DFT results

the gas-phase dissociative ionization e⁻ + PH(CF3) → P(CF3) + H⁺ + 2 e⁻ by ωB97M-V//ωB97X-D3(BJ) (remark: not checked against measurements) => 0 K thermochemical limit for the reaction 16.77 eV
loss of Cl⁻ from SiH$_2$ClBr on gas-phase electron attachment to leave neutral SiH$_2$Br by CCSD(T)//ωB97X-D3(BJ) (remark: not checked against measurements) => 0 K thermochemical limit for the reaction 1.13 eV
the gas-phase dissociative electron attachment e⁻ + RuO2F2 → RuOF2⁻ + O by r2SCAN-D4//ωB97X-D3(BJ) (remark: not checked against measurements) => 0 K thermochemical limit for the reaction 1.73 eV
loss of F⁻ from SFCl on gas-phase electron attachment to leave neutral SCl by B2GP-PLYP-D3(BJ)//ωB97X-D3(BJ) (remark: not checked against measurements) => 0 K thermochemical limit for the reaction 0.05 eV
gas-phase dissociative electron attachment e⁻ + MoCl5(OMe2) → MoCl5⁻ + Me2O by PBE0-D3(BJ)//ωB97X-D3(BJ) (remark: not checked against measurements) => 0 K thermochemical limit for the reaction -3.49 eV
loss of O⁻ from SiH$_3$OO on gas-phase electron attachment to leave neutral SiH$_3$O, parent molecule: silylperoxyl radical by B2GP-PLYP-D3(BJ)//ωB97X-D3(BJ) (remark: not checked against measurements) => 0 K thermochemical limit for the reaction 1.15 eV
the gas-phase dissociative ionization e⁻ + SnCl3(OPh) → SnCl2(OPh) + Cl⁺ + 2 e⁻ by PBE0-D3(BJ)//ωB97X-D3(BJ) (remark: not checked against measurements) => 0 K thermochemical limit for the reaction 16.24 eV
gas-phase dissociative electron attachment e⁻ + Ni(EtCp) → Ni⁻ + EtCp by PBE0-D3(BJ)//ωB97X-D3(BJ) (remark: not checked against measurements) => 0 K thermochemical limit for the reaction 1.56 eV
THF-loss channel leading to TiF$_4$⁻ in gas-phase DEA to TiF$_4$·THF, thf: tetrahydrofuran by r2SCAN-D4//ωB97X-D3(BJ) (remark: not checked against measurements) => 0 K thermochemical limit for the reaction -0.41 eV
appearance of F⁺ from gaseous RuF(CO) under electron impact (co-products: Ru(CO) + 2 e⁻) by CCSD(T)//ωB97X-D3(BJ) (remark: not checked against measurements) => 0 K thermochemical limit for the reaction 21.72 eV
TaF$_3$⁺ + NH$_2$ + 2e⁻ channel in electron ionization of gas-phase TaF$_3$(NH$_2$) by B2GP-PLYP-D3(BJ)//ωB97X-D3(BJ) (remark: not checked against measurements) => 0 K thermochemical limit for the reaction 11.91 eV
gas-phase dissociative electron attachment e⁻ + Mo(allyl)(CO) → Mo(CO) + allyl⁻ by ωB97M-V//ωB97X-D3(BJ) (remark: not checked against measurements; a ground state's spin is unsure) => 0 K thermochemical limit for the reaction 2.45 eV
dissociative attachment process e + SiH$_2$(NH$_2$) → H + SiH(NH$_2$)⁻ in the gas phase by CCSD(T)//ωB97X-D3(BJ) (remark: not checked against measurements) => 0 K thermochemical limit for the reaction 2.22 eV
the gas-phase dissociative electron attachment e⁻ + ZnMe(OtBu) → ZnMe + OtBu⁻ by PBE0-D3(BJ)//ωB97X-D3(BJ) (remark: not checked against measurements) => 0 K thermochemical limit for the reaction 1.99 eV
the gas-phase ion-pair formation e⁻ + ZrF4(C2H4) → ZrF3(C2H4)⁺ + F⁻ + e⁻ by PBE0-D3(BJ)//ωB97X-D3(BJ) (remark: not checked against measurements) => 0 K thermochemical limit for the reaction 9.71 eV
the gas-phase dissociative ionization e⁻ + SiH2Me2 → SiH2Me⁺ + CH3 + 2 e⁻ by ωB97M-V//ωB97X-D3(BJ) (remark: not checked against measurements) => 0 K thermochemical limit for the reaction 11.10 eV
the gas-phase dissociative ionization e⁻ + C6F12O → (CF3)2CFCO⁺ + C2F5 + 2 e⁻, parent molecule: perfluoro(2-methyl-3-pentanone) by r2SCAN-D4//ωB97X-D3(BJ) => 0 K thermochemical limit for the reaction 11.57 eV
loss of Cl⁻ from TiHCl$_3$ on gas-phase electron attachment to leave neutral TiHCl$_2$ by PBE0-D3(BJ)//ωB97X-D3(BJ) (remark: not checked against measurements) => 0 K thermochemical limit for the reaction 0.60 eV
the gas-phase dissociative electron attachment e⁻ + POBr3 → PBr3⁻ + O by B2GP-PLYP-D3(BJ)//ωB97X-D3(BJ) (remark: not checked against measurements) => 0 K thermochemical limit for the reaction 3.37 eV
O⁻ + I channel of DEA to gaseous IO by r2SCAN-D4//ωB97X-D3(BJ) (remark: not checked against measurements) => 0 K thermochemical limit for the reaction 1.00 eV
SiCl$_3$⁻ + SH channel of dissociative attachment to SiCl$_3$(SH) in the gas phase by r2SCAN-D4//ωB97X-D3(BJ) (remark: not checked against measurements) => 0 K thermochemical limit for the reaction 0.93 eV
the gas-phase ion-pair formation e⁻ + MoH2Cl2 → MoHCl2⁺ + H⁻ + e⁻ by B2GP-PLYP-D3(BJ)//ωB97X-D3(BJ) (remark: not checked against measurements) => 0 K thermochemical limit for the reaction 10.62 eV
loss of F⁻ from WOF$_4$(AsH$_3$) on gas-phase electron attachment to leave neutral WOF$_3$(AsH$_3$) by PBE0-D3(BJ)//ωB97X-D3(BJ) (remark: not checked against measurements) => 0 K thermochemical limit for the reaction 1.80 eV
dissociative attachment process e + BrCN → Br + CN⁻ in the gas phase, parent molecule: cyanogen bromide by ωB97M-V//ωB97X-D3(BJ) (remark: not checked against measurements) => 0 K thermochemical limit for the reaction -0.24 eV